Q: What does DFT (r2SCAN) give for the (100) cubic lead hafnium oxide surface [No. 221]?
A: The specific surface energy is 0.81 J/m².

Task: estimate the DFT (r2SCAN) result for Ca2ZnGa3 [Cm].
Answer: shear elastic modulus 42 GPa and elastic modulus 102 GPa

Q: What does DFT (r2SCAN) give for the (0001) rhombohedral Ba3CdO4 surface [No. 167]?
A: The specific surface energy is 0.41 J/m².

Q: What does DFT-PBEsol give for tetragonal CoNiPt2 [No. 123]?
A: The average phonon-limited current spin polarization is 73 %, the maximum spin polarization of the phonon-limited current over all directions is 79 %, the magnitude of the average transport spin polarization (electron–phonon scattering only) is 73 % and the electrical resistivity due to phonon scattering at 300 K along the least resistive direction is 3.89 μΩ-cm.

Q: What does DFT (r2SCAN) give for half-Heusler YNiBi?
A: The D_calc is 8.83 g/cc, the energy relative to the most stable decomposition products is -3 meV atom⁻¹ and the cohesive energy is 4.44 eV atom⁻¹.

Task: estimate the DFT (r2SCAN) result for the (001) orthorhombic CoPd2 surface [No. 71].
Answer: specific surface energy 1.74 J/m²

Task: estimate the hybrid DFT (HSE06) result for S4N2 [P42nm].
Answer: computed smallest direct band-gap energy E_g,dir 2.43 eV

Task: estimate the r2SCAN+rVV10 result for the (150) orthorhombic PrRhIn4 surface [No. 63].
Answer: electron work function 3.95 eV